DFT results

Crystal  System  Theory  Remark  Harmonic vibrational frequency of the O-H stretch [cm⁻¹]  d_O-H [Å]  q_Bader(H) [e]
hydrogen interstitial (H_i) in amorphous Sn-Zn oxide with Sn:Zn = 1:2  charge state +1, H forms a hydroxyl on an O with one Zn (2.07 Å) and two Sn neighbours (2.14, 2.28 Å), nearest other O 1.57 Å from H  r2SCAN  a learned potential made the glass; this method's wavenumbers just missed their lab check  2646  1.021  0.63